TPSS gives I4Br3F (Imm2) (remark: doubtful: it includes the strain energy of another functional's geometry) an energy of mixing from IBr and IF in the Cmcm structure of -7.867 meV/atom.